1. Si-doped m-HfO2 (P21/c), 6.25 cat% Si, clamped to the polar phase's (111) plane at -2% biaxial strain, in its own lowest orientation, one quasi-random Hf30Si2O64 cell: r2SCAN+rVV10 (remark: the monoclinic phase is strongly distorted) average Bader charge of Si 3.31 e, average Bader charge of Hf 2.73 e, average Bader charge of O -1.38 e
2. cubic NiAl in #221, palladium at the aluminum position (Pd_{Al}), rich limits set by the pure elements or spontaneous vacancies, ignoring other compounds: RPBE on r2SCAN geometries (remark: not checked against measurements) solution energy of Pd under Ni-rich conditions, relative to bulk Pd -0.43 eV, solution energy of Pd under Al-rich conditions, relative to bulk Pd 0.61 eV
3. monoclinic HfO2, space group P21/c, doped with gadolinium (12.5% of cation sites) and containing 3.12% compensating oxygen vacancies, stress-free, one quasi-random Hf28Gd4O62 cell: r2SCAN+rVV10 average Bader charge of Gd 2.20 e, average Bader charge of Hf 2.71 e, average Bader charge of O -1.37 e
4. hydroxylated (101) surface of α-cristobalite SiO2, 4.9 OH nm⁻², all single silanols, reaction O-H* + Mn(EtCp)2 → O-Mn(EtCp)* + EtCpH (first ligand exchange), 1.63 nm² cell: r2SCAN+rVV10 (remark: not checked against measurements; the gas's spin state is unsure) adsorption energy prior to reaction, negative for binding -1.35 eV, energy of reaction between isolated reactants and isolated products -0.24 eV, reaction energy from separated reactants to separated products, best site found -0.76 eV, reaction energy ΔE, separated reactants → adsorbed products (before desorption) -1.36 eV
5. 4H-SiC, calcium at the silicon position (Ca_{Si}), on the 2a site with 4 C neighbours at a mean 1.88 Å: r2SCAN (remark: the spin is unsure) unpaired electron count at charge +1 3, unpaired electron count at charge 0 2, unpaired electron count at charge -1 1, unpaired electron count at charge -2 0.0, on-site magnetic moment of Ca in the +1 charge state, integrated over the PAW sphere 0.21 μ_B, on-site magnetic moment of Ca in the 0 charge state, integrated over the PAW sphere 0.13 μ_B
6. amorphous InGaZnO_x (In/Ga/Zn molar ratio 3/1/1), Ga atom (bonded to 4 O at 1.86 to 1.91 Å), defect-free, quenched sample 1: HSE06 on r2SCAN geometries (remark: such values missed their lab check; a learned potential made the glass; the sign means little, as η is near 1) quadrupole interaction constant C_Q of the ⁷¹Ga nucleus -9.2 MHz
7. orthorhombic Lu2Ni2In in #65, r2SCAN structure, axes c < a < b: HSE06 a-axis ρ₀λ figure of merit in the constant-mean-free-path approximation 9.74 ×10⁻¹⁶ Ω m², b-axis ρ₀λ figure of merit in the constant-mean-free-path approximation 27.8 ×10⁻¹⁶ Ω m², ρλ along the c axis at constant λ 11.3 ×10⁻¹⁶ Ω m², constant-mean-free-path ρλ (harmonic mean over the three principal axes) 13.2 ×10⁻¹⁶ Ω m²
8. polar orthorhombic (Pca21) ZrO2 with La on 6.25% of the cation sites, Si on 3.12% of the cation sites and compensating vacancies on 1.56% of the O sites, stress-free, one quasi-random Zr29La2SiO63 cell, lowest unconstrained path found for polarization reversal in 32 formula units: r2SCAN+rVV10 (remark: not checked against measurements; its saddle is one of uniform reversal) polarisation switching barrier 29.8 meV per formula unit
9. selenium ad-atom on a free-standing InSe sheet one layer thick: r2SCAN+rVV10 (remark: the same atoms are lower as another defect; not checked against measurements) binding energy of the free neutral atom to the sheet (positive if bound) 1.32 eV
10. VSi2 in P6222, jump of one host Si atom into a neighboring Si vacancy, 2.47 Å jump with fractional vector 0.33, 0.16, 0.33: LAK + a wind-force scattering model (remark: the same calculation in r2SCAN missed its lab check; its sign is often wrong in transition metals) wind effective valence times resistivity, K, with the current parallel to the atomic jump (negative sign for a wind force along the electron flow) -45 μΩ cm
11. gaseous MgCl(SH), name: chloro(sulfanyl)magnesium: binary-encounter-Bethe (BEB) theory on Hartree-Fock orbitals with an ωB97M-V threshold (remark: not checked against measurements) total ionisation cross section σ_ion for 70 eV electrons 9.86 Å², total ionisation cross section σ_ion for 100 eV electrons 9.16 Å², total ionisation cross section σ_ion for 200 eV electrons 6.79 Å², total ionisation cross section σ_ion for 500 eV electrons 3.77 Å², total ionisation cross section σ_ion for 1000 eV electrons 2.23 Å²
12. cobalt-doped ZrO2 in the polar Pca2_1 phase, Co on 3.12% of cation sites with compensating V_O on 1.56% of O sites, stress-free, one quasi-random Zr31CoO63 cell, uniform polarization reversal with the polar and spacer layers swapping roles: r2SCAN+rVV10 volume per cation site (TS) 33.94 Å³, calculated band gap E_g (at the transition state) 2.22 eV
13. free pair of neutral manganese and lutetium atoms, lowest electronic state found, head-on collision, by centre-of-mass energy: scalar-relativistic PBE0 (remark: not checked against measurements) classical turning point at 1000 eV 0.624 Å, classical turning point at 3000 eV 0.4518 Å
14. reaction HCl* → Cl* + H* on Si-terminated CoSi2(111) precovered with 5.4 SiCl per nm², 1.12 nm² cell: optB88-vdW//rev-vdW-DF2 (remark: the same calculation in rev-vdW-DF2 missed its lab check on clean surfaces' barriers) forward activation barrier from the adsorbed reactant 0.31 eV, reverse activation energy relative to the separately adsorbed products 0.86 eV, apparent activation energy relative to the gas-phase reactant -0.05 eV, coverage-induced shift of the transition-state energy from its clean-surface value, both relative to the gas phase -0.07 eV
15. H interstitial close to the Ge(001)/GeO2 interface, 6.3 Å into the Ge from interface 1, bonded to 2 Ge at charge +1, bonded to 1 Ge at charge -1, Fermi level at the VBM of Ge, against H2 molecules: r2SCAN (remark: one site in one model; not checked against measurements) E_f (q = +1) 1.38 eV, E_f (q = 0) 1.67 eV
16. metal-insulator-metal stack of monoclinic (010) HfO2 with (001) TiN electrodes, N atom (bonded to 6 Ti at 2.02 to 2.16 Å; 3.4 Å from the defect's centre; 2.1 Å into the electrode from the electrode's outer plane) at interstitial H (3.1 Å into the electrode from the electrode's outer plane) in a stack: r2SCAN (remark: one small model of the interface; the stack has a lower, rebuilt form) ground-state atoms-in-molecules (AIM) charge on N -1.83 e
17. amorphous InGaZnO4 of low density (5.24 g/cm³), Ga atom (with a share of the trapped electrons; neighbours O at 1.88, 1.89 and 1.90 Å; nearest metal Ga at 2.57 Å; 1.6 Å from the defect) at an O vacancy (charge 0; the missing O was bonded to 2 Ga and 2 Zn; nearest metals Ga at 1.5 Å, Ga at 1.6 Å, Zn at 2.5 Å, Zn at 3.3 Å and Zn at 3.6 Å): LAK on r2SCAN geometries (remark: such values missed their lab check; a learned potential made the glass) quadrupole interaction constant C_Q of the ⁷¹Ga nucleus 15.9 MHz, asymmetry η_Q of the quadrupole coupling tensor 0.33
18. ZrO2 in P42/nmc, Sr on Zr's site: DD-RSH-CAM trap level E_t − E_v (0/2−) 2.24 eV, trap depth E_c − E_t (0/2−) 4.43 eV
19. cubic BaCd in #221, r2SCAN structure: r2SCAN with spin–orbit coupling ρ₀ × λ, isotropic constant electron mean free path 15.9 ×10⁻¹⁶ Ω m²
20. wurtzite GaN containing 33.3 at.% gadolinium relative to total cations, (0001) film at -1% biaxial strain, one quasi-random Ga32Gd16N48 cell: LDA (remark: not checked against measurements) unit-cell parameter a 3.339 Å, unit-cell edge c 5.355 Å
21. thermal ALD of Ni2Si on Ni-terminated δ-Ni2Si(100) (axes b < a < c) from Ni(tmeda)Cl2, then Si2H6, doses: 10 Pa for 2 s then 100 Pa for 10 s, with 5 s purges, tmeda: tetramethylethylenediamine: a mean-field microkinetic model on optB88-vdW//rev-vdW-DF2 (worse than guessing on published processes) (remark: this model missed its lab check; growth from the precursor alone may be false; the model has no sink for the precursor's carbon, so any that stays limits growth; some by-products' volatility is assumed; saturation is unsure, as dense layers rebuild the surface; unlimited, CVD-like growth from an endless supply of gas, off the film's composition; the amount may depend on the film's assumed reach) net GPC (Ni, 300 °C) 44 atoms/nm², net GPC (Si, 300 °C) 88 atoms/nm²
22. the gas-phase dissociation P(OH)2⁺ → P(OH)⁺ + OH: ωB97M-V//ωB97X-D3(BJ) (remark: not checked against measurements) dissociation energy at 0 K 5.41 eV
23. free pair of neutral tellurium and tungsten atoms, lowest electronic state found, spin-unrestricted: scalar-relativistic r2SCAN (remark: spin-contaminated, so the true ground state's may differ) net number of unpaired electrons at 0.45 Å 0.00, net number of unpaired electrons at 1.6 Å 0.00, net number of unpaired electrons at 1.8 Å 0.00, net number of unpaired electrons at 2 Å 0.00
24. clean W(110) surface, surface W atom (bonded to 10 W, and to O of the adsorbate; 0.1 Å above the adsorbate-free surface's top heavy atom; one of 2 alike) beside the adsorbed product of the step MoO2Cl* → MoO2* + Cl* (earlier: MoO2Cl2 dissociates at its bond to Cl), coverage 0.88 per nm²: r2SCAN ΔSCF on r2SCAN+rVV10 geometries (remark: its lab check passed, but had no case like this; the product may have lower forms) W 4f7/2 core-level binding energy relative to E_F (calibrated against one experimental peak) 31.42 eV, binding energy offset of the tungsten 4f7/2 photoemission peak from the substrate's own peak 0.03 eV, initial-state term of ΔE_B(W 4f7/2) relative to the substrate line 0.17 eV, W 4f7/2 core-level shift from the substrate line (final-state part only) -0.14 eV
25. an isolated pair of neutral H and P atoms, lowest electronic state found, classical scattering by the repulsive part of the potential, by centre-of-mass energy: scalar-relativistic Hartree-Fock (remark: not checked against measurements) σ_m at 100 eV 0.741 Å², σ_m at 300 eV 0.270 Å², σ_m at 1000 eV 0.0738 Å², σ_m at 3000 eV 0.0187 Å²
26. gas-phase reaction Al(iPr-amd)Cl2 → Al(CH3)Cl2 + CH3CH(CH3)NC(CH3)NCHCH3, iPr-amd: N,N'-diisopropylacetamidinate: ωB97M(2)//PBE0-D3(BJ) (remark: not checked against measurements) ΔH_r(T = 298 K) 287.1 kJ/mol
27. beta-Si3N4, antimony at the silicon position (Sb_{Si}), charge 0, spin 1/2, about Cs symmetry, nucleus: Si with 4 N at 1.67 to 1.74 Å, 3.07 Å from the atom with the most spin, mean of 2 alike: DD-PBE0 on HSE06 geometries (remark: this charge is never the stable one; the isotropic part lacks core polarization) isotropic hyperfine interaction with the ²⁹Si nucleus -6.41 MHz, anisotropic ²⁹Si hyperfine constant b (A∥ = a + 2b) -2.51 MHz
28. ZnO (P63mc) with Ge on 1.39% of the Zn sites (5.9×10²⁰ cm⁻³), periodic array of neutral dopants, at the undoped r2SCAN lattice: r2SCAN (remark: not checked against measurements) shift of the Fermi level relative to the conduction band edge due to spin-orbit coupling (rigid-band undoped host, same electron count) 0.001 eV
29. HfZrO4 in Pc, C on O's site next to a vacancy of O, polar orthorhombic phase, Hf and Zr in alternate (001) planes, charge +2, on the O site with 2 Hf at 2.04 to 2.14 Å and 1 Zr at 2.17 Å and the O site with 2 Zr at 2.03 to 2.16 Å and 1 Hf at 2.13 Å, atom: Hf with 5 O at 2.07 to 2.14 Å and 1 C at 2.17 Å, 2.2 Å from the defect: HSE06 ΔSCF on r2SCAN geometries (remark: such values missed their lab check, which had only other elements; the frozen core may make Hf's shifts 10 to 20% too large) change in hafnium 4f binding energy from its perfect-crystal value -0.41 eV
30. aqueous cleavage of the Si-O bond of Si(CH=CH2)(OH)2-OSiH3 (a cluster model of a low-k film or a silane's monolayer) by water, 3 further explicit waters, in pure water, associative path: ωB97M-V/SMD//B3LYP-D4 (remark: this method missed its lab check) ΔE_elec of the reactant complex vs. separated reactants -39.8 kJ/mol, TS1 electronic energy relative to infinitely separated reactants (Si-O bond forming, 2 H transfers) 44.6 kJ/mol, ΔE_elec of the intermediate (adduct) vs. separated reactants 31.2 kJ/mol, ΔE(TS2, Si–O cleavage + H transfer) vs. separated reactants 35.8 kJ/mol, E_el(product complex) − E_el(separated reactants) -27.1 kJ/mol
31. clean Ru(0001) surface, tricarbonyl(1,3-cyclohexadiene)ruthenium adsorbed on a full inhibitor layer of butanal (bound by butanal → C4H7O* + ½ H2; 3.8 per nm²), 1.57 nm² cell, gas at 10 Pa: transition-state theory on r2SCAN+rVV10 (remark: not checked against measurements; with estimated vibrations) log10 of the equilibrium fractional coverage by the intact molecule at 250 °C, ignoring reactions -7.7
32. c-[CCCH2CHCHCCHCH]* + O* → c-[CCCHCHCCHCHCH]* + OH* on Rh(111): harmonic transition-state theory on optB88-vdW//rev-vdW-DF2 (remark: the same calculation in rev-vdW-DF2 missed its lab check on barriers) log10 of the site-normalized forward rate constant in s⁻¹ at unit coverages, 200 °C 1.9, log10 of the site-normalized forward rate constant in s⁻¹ at unit coverages, 300 °C 3.9, log10 of the site-normalized forward rate constant in s⁻¹ at unit coverages, 400 °C 5.4, common logarithm of the rate constant of the back reaction in s⁻¹ per site, at 300 °C and unit coverages 3.0